{"formula": "Co2Fe7Lu3", "sg": "R-3m, #166", "case": "(10-14) face", "xc": "r²SCAN", "surface energy [J/m2]": 2.09}
{"formula": "HfMg4N4", "sg": "P-1, #2", "xc": "HSE06", "calculated least direct gap [eV]": 2.49, "calculated band gap with spin-orbit coupling [eV]": 2.34}
{"formula": "CuLi2PS4", "sg": "I-4, #82", "xc": "r²SCAN", "density [g/cm³]": 2.64, "energy above competing phases [meV/atom]": 4, "cohesive energy [eV/atom]": 3.62}
{"formula": "Heusler InAu2Sc", "case": "(211) face", "xc": "r²SCAN+rVV10", "work function [eV]": 4.10}